{"compound": "stack of α-In2Se3 (fourfold side up), α-In2Se3 (fourfold side down) and α-In2Se3 (fourfold side down) (bottom to top) in AcBbA CbBaC AbBcA stacking", "system": "sites labeled bottom to top, uppercase for anions and lowercase for cations", "method": "DFT (LDA)", "remark": "not checked against measurements; rough, as the gap is nearly or fully closed", "VBM energy with the top-side vacuum level set to zero [eV]": -6.482, "E_CBM − E_vac (top side) [eV]": -6.561}
{"compound": "an antiparallel bilayer of PtSe2 in AbC AcB stacking", "system": "at -2% biaxial strain, sites lettered from the bottom, anions in capitals", "method": "rev-vdW-DF2", "remark": "not checked against measurements", "VBM energy with the top-side vacuum level set to zero [eV]": -5.266, "E_CBM − E_vac (top side) [eV]": -4.665}
{"compound": "5-layer stack of WSe2 in AbA BcB CaC AcA BaB stacking", "system": "sites labeled bottom to top, uppercase for anions and lowercase for cations", "method": "r2SCAN+rVV10", "remark": "not checked against measurements", "valence band maximum at the Γ point with respect to the top-surface vacuum level [eV]": -5.034, "wavefunction weight on layer 1 from the bottom at the valence band edge Ev [%]": 2, "wavefunction weight on layer 2 from the bottom at the valence band edge Ev [%]": 18, "wavefunction weight on layer 3 from the bottom at the valence band edge Ev [%]": 41, "wavefunction weight on layer 4 from the bottom at the valence band edge Ev [%]": 32, "wavefunction weight on layer 5 from the bottom at the valence band edge Ev [%]": 6}
{"compound": "van der Waals stack of 3 MoS₂ monolayers arranged as AbA/BcB/CbC", "system": "sites labeled bottom to top, uppercase for anions and lowercase for cations", "method": "HSE06 on r2SCAN+rVV10 geometries", "remark": "not checked against measurements", "valence band maximum at the Γ point with respect to the top-surface vacuum level [eV]": -5.847, "wavefunction weight on layer 1 from the bottom at the valence band edge Ev [%]": 20, "wavefunction weight on layer 2 from the bottom at the valence band edge Ev [%]": 59, "wavefunction weight on layer 3 from the bottom at the valence band edge Ev [%]": 21, "CBM energy at the K point referenced to the top-surface vacuum level [eV]": -4.267, "layer 1 contribution to the CBM (layers counted from the bottom) [%]": 100}
{"compound": "H-MoSTe on MoSe₂ (bilayer, AbA BaB, Te-Mo-S bottom to top)", "system": "stacking listed bottom to top, anions in uppercase, layers strained to a common in-plane lattice constant", "method": "rev-vdW-DF2 with spin-orbit coupling", "remark": "not checked against measurements", "highest valence-band energy minus the top-side vacuum energy, at 0.06 of the way from the Γ point to the K point [eV]": -6.147, "wavefunction weight on layer 1 from the bottom at the valence band edge Ev [%]": 2, "wavefunction weight on layer 2 from the bottom at the valence band edge Ev [%]": 98, "CBM energy at the K point referenced to the top-surface vacuum level [eV]": -5.434, "layer 1 contribution to the CBM (layers counted from the bottom) [%]": 100, "layer 2 contribution to the CBM (layers counted from the bottom) [%]": 0.00}
{"compound": "a 4-layer stack of MoSe2 in AbA CaC BcB CbC stacking", "system": "sites lettered from the bottom, anions in capitals", "method": "optB86b-vdW", "remark": "not checked against measurements", "VBM energy with the top-side vacuum level set to zero [eV]": -5.164, "E_CBM − E_vac (top side) [eV]": -4.217}
{"compound": "AbA-BaB-AbA-stacked MoS₂/WS₂/WS₂ heterotrilayer (bottom layer first)", "system": "stacking listed bottom to top, anions in uppercase, layers strained to a common in-plane lattice constant", "method": "rev-vdW-DF2", "remark": "not checked against measurements", "VBM energy with the top-side vacuum level set to zero [eV]": -5.465, "E_CBM − E_vac (top side) [eV]": -4.396}
{"compound": "a stack of WSe2, MoSe2 and WSe2 (bottom to top) in AbA CaC AbA stacking", "system": "sites lettered from the bottom, anions in capitals, strained to a common lattice", "method": "rev-vdW-DF2", "remark": "not checked against measurements", "VBM energy with the top-side vacuum level set to zero [eV]": -5.222, "E_CBM − E_vac (top side) [eV]": -4.146}
{"compound": "3-layer WS₂ with AbA BcB AbA stacking", "system": "sites labeled bottom to top, uppercase for anions and lowercase for cations", "method": "optB86b-vdW", "remark": "not checked against measurements", "VBM energy with the top-side vacuum level set to zero [eV]": -5.363, "E_CBM − E_vac (top side) [eV]": -4.117}
{"compound": "4-layer stack of BN in Ab Bc Cb Ac stacking", "system": "sites labeled bottom to top, uppercase for anions and lowercase for cations", "method": "HSE06 on r2SCAN+rVV10 geometries", "remark": "not checked against measurements", "VBM at K relative to the vacuum level above [eV]": -6.624, "wavefunction weight on layer 1 from the bottom at the valence band edge Ev [%]": 50, "wavefunction weight on layer 2 from the bottom at the valence band edge Ev [%]": 0.00, "wavefunction weight on layer 3 from the bottom at the valence band edge Ev [%]": 0.00, "wavefunction weight on layer 4 from the bottom at the valence band edge Ev [%]": 50, "energy of the conduction band bottom at M with the top-side vacuum level set to zero [eV]": -1.135}
{"compound": "van der Waals heterostructure of monolayer SnS₂ on polar monolayer Ga₂S₃ (α-In₂Se₃ structure)", "system": "1×1 SnS₂ on the octahedral side of a 1×1 polar layer, the latter strained to match with its dipole pointing away from the interface", "method": "r2SCAN+rVV10", "remark": "not checked against measurements", "valence band maximum at 0.28 of the way from Γ to M relative to the upper vacuum level [eV]": -7.123, "wavefunction weight on layer 1 from the bottom at the valence band edge Ev [%]": 5, "wavefunction weight on layer 2 from the bottom at the valence band edge Ev [%]": 95, "energy of the conduction band bottom at M with the top-side vacuum level set to zero [eV]": -5.160, "layer 1 contribution to the CBM (layers counted from the bottom) [%]": 10, "layer 2 contribution to the CBM (layers counted from the bottom) [%]": 90}
{"compound": "3-layer stack of WSi2N4 in AbBcBbA CaAbAaC AbBcBbA stacking", "system": "sites labeled bottom to top, uppercase for anions and lowercase for cations", "method": "rev-vdW-DF2", "remark": "not checked against measurements", "VBM energy with the top-side vacuum level set to zero [eV]": -5.185, "E_CBM − E_vac (top side) [eV]": -3.276}